Calculated properties

compound; space group; system; method; remark; result
(1 0 1)-oriented BaAlGeF surface; P4/nmm, #129; 7.7 Å film; DFT (PBEsol); -; surface energy γ 0.71 J/m²
CaScGa; P4/nmm; -; HISS; doubtful: the average over energy may be far from the value at the Fermi level itself, and can even change the other way; D(E) averaged from about 0.4 eV below to about 0.4 eV above E_F 0.329 states/eV per atom
(0 1 0)-oriented Ca₃Ga₄Al₂ surface; C2/m, #12; 6.6 Å film; HSEsol; -; work function 3.69 eV
LaZnSi; I4₁md, #109; neutral V_Si, 30-atom cell; r²SCAN+D3(BJ); -; D(E) averaged from about 0.4 eV below to about 0.4 eV above E_F 0.598 states/eV per atom
Ti₆N₅; C2/m, #12; -; HSE06 hybrid DFT; -; D(E) averaged from about 0.4 eV below to about 0.4 eV above E_F 0.335 states/eV per atom
Ba₂AuGa₃Al₄; P4̄m2, #115; neutral Al_Ga (5-fold site), 30-atom cell; HISS; -; D(E) averaged from about 0.4 eV below to about 0.4 eV above E_F 0.286 states/eV per atom
(1 0 0)-oriented Pd₃S surface; Cmcm, #63; 11.0 Å film; r2SCAN meta-GGA; -; work function 4.15 eV
CaLaZn; I4mm; (100) surface, 7.2 Å film; HSE06 hybrid DFT; -; calculated band-gap energy 0.00 eV
Ba₂Ag₃Al₄Sn; C222, #21; Ge_Al (site 3 of 3), 1 in 12; HSE06 hybrid DFT; -; D(E) averaged from about 0.4 eV below to about 0.4 eV above E_F 0.401 states/eV per atom
Rh5InAl4; P4/mmm; (101) surface, 8.7 Å film; r²SCAN+D3(BJ)-ATM; -; surface energy γ 2.71 J/m²
Hf₃Zr₂S₆Se₄; Cm, #8; -; r²SCAN+D3(BJ); doubtful; electron band mass 0.56 m_0
trirutile MgTa₂O₆; -; Fe_Mg, 1 in 4; HLE16; -; "net spin magnetic moment per cell 4 μB; maximum spin magnetic moment on a single atom 3.683 μB"
LaNb₂Al₄; I4/mmm, #139; -; HSE03; -; D(E) averaged from about 0.2 eV below to about 0.2 eV above E_F 0.713 states/eV per atom
Sr₃MgAl₈; R3m, #160; Tl_Al (site 2 of 4), 1 in 32; HSE06 hybrid DFT; -; D(E) averaged from about 0.4 eV below to about 0.4 eV above E_F 0.472 states/eV per atom
C54 RuAl2; -; Bi substituting for Al, 1/16 substitution; PET-OMat-S (machine-learned potential); -; ΔE_sub 3.43 eV
La2ZrPd9; P4/mmm; neutral Pd vacancy (site 4 of 4), 24-atom cell, from the pure elements; OFR2; doubtful: it includes the strain energy of another functional's geometry; E_form 1.87 eV
(1 0 0)-oriented LiBaBi surface; P4/nmm, #129; 14.9 Å film; HSE06 hybrid DFT; -; IP 3.00 eV
TiSnSi2O8; Pmmm; -; rigid-ion Morse (force field); -; Debye characteristic temperature from elastic data 693.1 K
open-framework Si (Si24); Cmcm, #63; W_Si (site 2 of 3), 1 in 36; r2SCAN meta-GGA; -; "net spin magnetic moment per cell 2 μB; maximum spin magnetic moment on a single atom 1.187 μB"
V₂Te₃; R3̄c, #167; neutral antisite vanadium on the Te sublattice, 30-atom cell; DFT (PBEsol); -; "average outward relaxation of the first-neighbor shell around the defect -0.282 angstrom; maximum host-atom displacement 0.500 angstrom"
(1 1 0)-oriented Hf₂RhAu₃ surface; P4mm, #99; 4.9 Å film; PET-OMat-S (machine-learned potential); -; surface energy γ 1.29 J/m²
In₂NP; P3m1, #156; neutral V_P (site 1 of 2), 32-atom cell; r2SCAN meta-GGA; -; "average outward relaxation of the first-neighbor shell around the defect -0.092 angstrom; maximum host-atom displacement 0.451 angstrom"
(1 1 0)-oriented La₄SbSe₂S surface; Imma, #74; 12.2 Å film; r2SCAN meta-GGA; -; surface energy γ 0.54 J/m²
Mg₃Zr₄; P6₃/m, #176; Al_Mg, 1 in 12; DFT (PBEsol); -; ΔE_sub -0.62 eV